Calculations on the Al(C2H5)2 + TiI4 → Al(C2H5)2I + TiI3 reaction with all species adsorbed on Al-terminated Al3Ti(110) with r2SCAN+rVV10//rev-vdW-DF2 (remark: this method puts whole depositions too far uphill; may include the slab's own magnetism) yield a reaction energy E_rxn, non-interacting separate adsorbates of 0.10 eV.
With RPBE//rev-vdW-DF2, we obtain for breakdown of CHCC(C)CC already adsorbed on ruthenium (10-11) into CCCC* and CHC* (remark: not checked against measurements) a reaction energy E_rxn, non-interacting separate adsorbates of -0.31 eV.
Calculations on the reaction Co(acac)2* → Co(CH3C(O)CHC(CH2)O)(acac)* + H* on Si-terminated CoSi2(111) (acac: acetylacetonate) with RPBE//rev-vdW-DF2 (remark: this method puts whole depositions too far uphill) yield a reaction energy E_rxn, non-interacting separate adsorbates of -0.55 eV.
Calculations on the reaction CNC(CH3)NC* + O* → CNC(CH2)NC* + OH* on the Co(0001) surface with RPBE//rev-vdW-DF2 (remark: not checked against measurements) yield a reaction energy E_rxn, non-interacting separate adsorbates of 0.98 eV.
Calculations on SiBr2Cl* → SiBr2* + Cl* on the Si-terminated TaSi2(10-12) surface with optB88-vdW//rev-vdW-DF2 (remark: not checked against measurements) yield a reaction energy E_rxn, non-interacting separate adsorbates of -0.20 eV.
With rev-vdW-DF2, we obtain for splitting of chemisorbed CH4 into adsorbed CH3 and a hydrogen adatom on Si-terminated MoSi2(112) with the tetragonal structure (remark: not checked against measurements) a reaction energy E_rxn, non-interacting separate adsorbates of -0.76 eV.
With rev-vdW-DF2, we obtain for H loss from adsorbed CH3C(CH3)CH3 to give CH3C(CH2)CH3* and H* on β-Mo2N(001) with Mo/N termination (remark: not checked against measurements) a reaction energy E_rxn, non-interacting separate adsorbates of -0.38 eV.
With RPBE//rev-vdW-DF2, we obtain for the reaction Co(acac)3* + H* → Co(acac)2* + Hacac* on Co/Si-terminated CoSi(100) (Hacac: acetylacetone (enol), acac: acetylacetonate) (remark: this method puts whole depositions too far uphill) a reaction energy E_rxn, non-interacting separate adsorbates of -0.98 eV.